First-principles data

nickel gallium silicide (Ni4GaSi7) in P-43m, #215 was studied in DFT-PBEsol, where its formation energy equals -0.46 eV/atom. Within r2SCAN+D4, the (001) surface plane of tantalum nickel telluride (TaNi5Te2) in I4/mmm, #139 (treated as non-magnetic) is found to have a work function of 4.12 eV. Within DFT-r2SCAN, N_{i} in Pr4Th3Ni3 intermetallic in P63mc, #186 (remark: 4f moments left out) is found to have a change of the cell's net moment with one N atom added of 0.00 μB. sodium silver oxide (NaAg3O4) in Pmmm, #47 was studied in DFT-r2SCAN, where its density equals 6.41 g/cm³, its energy above competing phases equals 55 meV/atom, its cohesive energy equals 3.09 eV/atom and its states at Fermi level equals 0.36 per eV per atom. Within r2SCAN+rVV10, neutral V_{Te} in MoTe6O6F30 in P-1, #2 is found to have a change of the net moment by a vacancy of 0.00 μB. Within DFT-r2SCAN, zirconium nickel nitride (Zr2NiN) in Cmcm, #63 is found to have a net magnetic moment of 0.00 μB/atom. Ca2Al2SiO7 in P212121 was studied in DFT-r2SCAN, where its net magnetic moment equals 0.00 μB/atom. strontium indium sulfide (SrIn2S4) in I422, #97 was studied in r2SCAN+rVV10, where its theoretical band gap equals 2.71 eV. SrLaInS4 in Pmc21 was studied in derived from HSE06, and from the study of doping limits (r2SCAN+rVV10, against HSE06's band edges), where its span between the two doping limits equals 0.66 eV. Within DFT-r2SCAN, Zn2Al in P4/mmm is found to have a net magnetic moment of 0.00 μB/atom. Mg3Be4Te7 in P3m1 was studied in r2SCAN+rVV10, where its density equals 4.85 g/cm³, its energy above competing phases equals 91 meV/atom and its cohesive energy equals 3.37 eV/atom. RhIr2 intermetallic in P63/mmc, #194 was studied in DFT-r2SCAN, where its formation energy equals 0.00 eV/atom. Within PBE0, barium scandium oxide (BaSc2O4) in Cmcm, #63 is found to have a theoretical band gap of 4.94 eV. Within DFT-r2SCAN, the Li3CuHgZnSnSiS8 (001) surface in P2, #3 is found to have a surface energy of 0.48 J/m2. Within DFT-r2SCAN, calcium technetium oxide (Ca4Tc5O20) in I41/a, #88 is found to have a shear modulus of 20 GPa and a Young's modulus of 52 GPa. Within r2SCAN+rVV10, hafnium tin oxide (HfSn3O8) in P2, #3 is found to have a net magnetic moment of 0.00 μB/atom.